DFT results

At the r2SCAN level, a pair of Ga_Pt and Pt_Ga antisite defects in Ga7Pt3 (space group Im-3m) (charge: 0) shows an energy to exchange two nearby atoms of 1.98 eV. At the CCSD(T) embedded in RPA+ level, the O–vacancy pair moving on the C sublattice in 4H-CSi (neutral charge state) (remark: The region's orbitals weren't clearly set apart from the rest in both structures, so the two regions may not be alike; this method missed its lab check) shows a migration barrier (within the (0 0 1) plane) of 3.23 eV. At the r2SCAN level, the (010) surface plane of GeO6S2 (space group P2_1/c) (O termination above O, S, O and Ge, from the bulk band edges) shows an electron affinity of 5.93 eV. According to r²SCAN+rVV10, the (132) surface plane of Hg2MgSe3 (space group Imm2) (Hg2MgSe3 termination above Hg2MgSe3, from the bulk band edges) has an electron affinity of 5.29 eV. At the r²SCAN+U level, the (100) surface plane of Ba2MoNdO6 (space group P-1) (half a plane of Nd termination above O, from the bulk band edges) (remark: The ionisation energy lies outside the usual range, so it may be wrong; 4f levels left out) shows an electron affinity of 0.54 eV. According to HSE06, the (11-20) surface plane of MgS5Zn4 (space group P3m1) (MgS5Zn4 termination above MgS5Zn4, from the bulk band edges) has an electron affinity of 3.23 eV. At the HSE06 level, the (100) surface plane of K4O12SrU3 (space group Im-3m) (O termination above SrU3O8, from the bulk band edges) shows an ionization potential of 6.40 eV. At the r²SCAN with HSE06 band edges level, Al substituting for Ge in Ge2MgO5 (space group P-1) (on the 1b lattice site at 0, 0, 0.5) (remark: further charges may be stable) shows a transition level above valence band (0/-1) of 1.64 eV and a transition level below conduction band (0/-1) of 3.02 eV.